Simulation summary

- Mn4Pd3Ni (I4/mmm): rVV10 calculated band gap 0.00 eV